First-principles data

Q: What does DFT (r2SCAN) give for AuGa<sub>3</sub>Ti<sub>2</sub> in Imm2?
A: The atomic volume is 15.9 Å³ per atom.

Q: What does DFT (r2SCAN) give for Pt2TiAl in C2/m?
A: The Ti spin moment magnitude (with SOC) is 0.46 μ_B.

Q: What does DFT (r2SCAN) give for In<sub>2</sub>MgPt in Cmcm?
A: The Re(ε) at 633 nm is -2.0 and the imaginary part of the dielectric function at 633 nm is 17.

Q: What does r2SCAN+U give for O<sub>4</sub>TiV in P2/c?
A: The μ_0M_s is 0.19 T.

Q: What does r2SCAN+rVV10 give for MnTaSe4 in P2/m?
A: The density of states at the Fermi level is 0.33 per eV per atom.

Task: estimate the DFT (r2SCAN) result for CaHfO<sub>6</sub>Ru in P-31c.
Answer: mean Bader charge on calcium atoms 1.66 e, mean Bader charge on hafnium atoms 2.69 e, mean Bader charge on ruthenium atoms 2.26 e and mean Bader charge on oxygen atoms -1.10 e

Task: estimate the r2SCAN+rVV10 result for Ba<sub>2</sub>BiPd<sub>6</sub>Sb in C2/m.
Answer: mean Bader charge on barium atoms 1.35 e, mean Bader charge on palladium atoms -0.46 e, mean Bader charge on bismuth atoms -0.04 e and mean Bader charge on antimony atoms 0.12 e

Q: What does DFT (r2SCAN) give for sodium hydrazinidoborane (NaBN<sub>2</sub>H<sub>6</sub>) in P2<sub>1</sub>/c?
A: The elastic constant C<sub>11</sub> is 18.9 GPa, the elastic constant C<sub>12</sub> is 11.4 GPa, the elastic constant C<sub>13</sub> is 13.8 GPa, the elastic constant C<sub>22</sub> is 29.0 GPa, the elastic constant C<sub>23</sub> is 14.9 GPa and the elastic constant C<sub>33</sub> is 36.7 GPa.

Task: estimate the DFT (r2SCAN) result for CoHfInNi in F-43m.
Answer: magnetic moment at the Hf site -0.04 μ_B, magnetic moment at the Co site 1.55 μ_B and magnetic moment at the Ni site 0.54 μ_B

Q: What does r2SCAN+rVV10 give for C<sub>8</sub>H<sub>9</sub>BrF<sub>3</sub>NO in P1?
A: The effective mass of holes in the b direction is 4.7 m_e.

Task: estimate the r2SCAN+rVV10 result for BaSr3Sb2O in I4mm.
Answer: density-of-states mass of conduction electrons 0.30 m_e, conduction band effective density of states N<sub>c</sub> at 300 K 4.2e+18 cm^-3, energy separation between the two lowest conduction bands 0.74 eV, valence-band hole effective mass 0.37 m_e, density-of-states mass m<sub>d</sub>* for holes 1.3 m_e and VB effective density of states at 300 K 3.6e+19 cm^-3

Task: estimate the DFT (r2SCAN) result for Dy<sub>2</sub>S<sub>4</sub>Zn in Pnma.
Answer: nearest-neighbour bond length d(Zn–S) 2.28 angstrom and nearest-neighbour bond length d(Dy–S) 2.71 angstrom

Q: What does r2SCAN+rVV10 give for ordered AgInTe<sub>0.5</sub>Se<sub>1.5</sub> in C2?
A: The density-of-states mass of conduction electrons is 0.066 m_e, the conduction band effective density of states N<sub>c</sub> at 300 K is 4.3e+17 cm^-3, the energy separation between the two lowest conduction bands is 2.08 eV, the valence-band hole effective mass is 0.50 m_e, the density-of-states mass m<sub>d</sub>* for holes is 0.62 m_e and the VB effective density of states at 300 K is 1.2e+19 cm^-3.

Task: estimate the DFT (r2SCAN) result for AlZnZr<sub>4</sub> in I422.
Answer: ratio of absorption cross-section to particle volume for a small sphere suspended in water at wavelengths of 400 to 700 nm 15 μm²/μm³ and ratio of absorption cross-section to particle volume for a small sphere suspended in water at wavelengths of 700 to 1350 nm 4.3 μm²/μm³

Task: estimate the r2SCAN+rVV10 shifted to the HSE06 gap result for AgBr<sub>6</sub>InRb<sub>2</sub> in P2<sub>1</sub>/c.
Answer: 589 nm refractive index along an indicatrix axis inclined at 5° to a 2.10, refractive index for 589 nm light polarised parallel to the b-axis 2.10 and refractive index approximately perpendicular to (001) at a wavelength of 589 nm 2.12

Task: estimate the DFT (r2SCAN) result for Sc4InAl3 in Pmma.
Answer: nearest-neighbour bond length d(Sc–Al) 2.94 angstrom and nearest-neighbour bond length d(Sc–In) 3.02 angstrom

Task: estimate the DFT (r2SCAN) result for Cu<sub>6</sub>Ge<sub>2</sub>Pd in Immm.
Answer: mean Bader charge on palladium atoms -0.36 e, mean Bader charge on copper atoms 0.06 e and mean Bader charge on germanium atoms 0.00 e

Task: estimate the r2SCAN+U shifted to the HSE06 gap result for Bi<sub>5</sub>Fe<sub>2</sub>O<sub>12</sub> in C2/m.
Answer: computed optical absorption onset relative to E<sub>g</sub> 0.08 eV, E<sub>onset</sub> (direct absorption, α = 10/μm) 0.81 eV, direct absorption coefficient at 589 nm 9.4 per μm and photovoltaic efficiency limit of a 0.5 μm film from direct optical transitions 19.4 %

Task: estimate the DFT (r2SCAN) result for LaPd<sub>4</sub>Si<sub>4</sub>Y in P4/mmm.
Answer: V<sub>zz</sub> at the La nucleus 1.38 ×10²¹ V/m², La quadrupolar asymmetry parameter η<sub>Q</sub> 0.00, abs(C<sub>Q</sub>) for La 6.87 MHz, highest nuclear quadrupole resonance frequency of lanthanum 1.47 MHz, V<sub>zz</sub> at the Y nucleus -1.22 ×10²¹ V/m² and Y quadrupolar asymmetry parameter η<sub>Q</sub> 0.00

Task: estimate the hybrid DFT (HSE06) result for CuO<sub>3</sub>V in Cm.
Answer: computed E<sub>g</sub> (direct) 2.15 eV and computed energy gap including spin-orbit interaction 1.89 eV

Task: estimate the DFT (r2SCAN) result for CuNiTi<sub>6</sub> in I4/mmm.
Answer: E<sub>f</sub> -0.10 eV per atom

Task: estimate the r2SCAN+rVV10 result for the 121Sb Mössbauer spectrum of Cl<sub>6</sub>MnRbSb in P312.
Answer: isomer shift at Sb nuclei (InSb standard) -10.84 mm/s, Sb quadrupole coupling constant -0.11 mm/s, V<sub>zz</sub> at the Sb nucleus 0.26 ×10²¹ V/m² and Sb quadrupolar asymmetry parameter η<sub>Q</sub> 0.06

Q: What does DFT (r2SCAN) give for Ca<sub>2</sub>MnPd<sub>9</sub> in P4/mmm?
A: The V<sub>zz</sub> at the Ca nucleus is -0.02 ×10²¹ V/m², the V<sub>zz</sub> at the Mn nucleus is -0.53 ×10²¹ V/m², the Mn quadrupolar asymmetry parameter η<sub>Q</sub> is 0.00, the abs(C<sub>Q</sub>) for Mn is 4.24 MHz and the highest nuclear quadrupole resonance frequency of manganese is 1.27 MHz.

Q: What does r2SCAN+rVV10 shifted to the HSE06 gap give for I<sub>2</sub>SiY<sub>2</sub> in P-3m1?
A: The long-wavelength index of refraction is 3.40, the electronic contribution to the dielectric constant is 11.5, the n(589 nm) is 2.28, the Δn(λ → ∞) is 0.884, the birefringence at 589 nm is 1.406 and the E<sub>onset</sub> (direct absorption, α = 1/μm) is 0.88 eV.